DFT results

r²SCAN predicts that BaVAsO6 (space group P-31c) has a cell volume per atom of 14 Å^3/atom. SevenNet-l3i5 (machine-learned potential) predicts that H4Pb2CuO4Br2 (space group P4mm) has an elastic stiffness constant C44 of 5.87 GPa, a Poisson's ratio (Hill) of 0.323, a vL (polycrystal) of 2.776 km/s, a transverse sound velocity vt of the polycrystalline aggregate of 1.419 km/s and a θD from the mean sound velocity of 185.6 K. GGA-PBEsol predicts that ZrCu4Ga (space group F-43m) has a bulk modulus K of 149 GPa. GGA-PBEsol gives Ag3TeSe4 (space group Cmmm) (-0.5% uniaxial strain parallel to [001]) (remark: doubtful) a mean density of states in a window of roughly ±0.4 eV centred on EF of 0.430 states/eV per atom. rMGGAC gives WSi (space group P2_13) (+4.5% uniaxial strain parallel to [111]) a calculated energy gap of 0.0 eV. GGA-PBEsol gives RuIrCo (space group P3m1) (under an applied pressure of 4 GPa) a cell volume per atom of 13 Å^3/atom. PET-OMat-S (machine-learned potential) gives Ni2Pd4Co3In3 (space group P3m1) an elastic stiffness constant C11 of 198.3 GPa, an elastic stiffness constant C12 of 136.1 GPa, an elastic stiffness constant C13 of 98.32 GPa, an elastic stiffness constant C33 of 194.2 GPa and an elastic stiffness constant C44 of 12.86 GPa. LAK predicts that RbRuS2 (space group C2/c) (under an applied pressure of 1.5 GPa) has a mean density of states in a window of roughly ±0.2 eV centred on EF of 0.793 states/eV per atom. GGA-PBEsol gives CsTlRuBr6 (space group P4/nmm) a cell volume per atom of 30 Å^3/atom. mBEEF predicts that InAl7As7P (space group Cm) has a calculated energy gap of 1.9 eV. DFT-LDA gives MgInSnSb (space group P4mm) (-1.5% uniaxial strain parallel to [001]) (remark: doubtful) a mean density of states in a window of roughly ±0.2 eV centred on EF of 0.433 states/eV per atom and a Fermi velocity averaged over the Fermi surface of 9.075 10⁵ m/s. PBEsol+SOC gives Hf2Co2Au (space group P4/mbm) a mean density of states in a window of roughly ±0.2 eV centred on EF of 0.913 states/eV per atom.